P2O2Te [No. 15] was studied in r2SCAN+rVV10, where its net moment equals 0.00 μB per atom.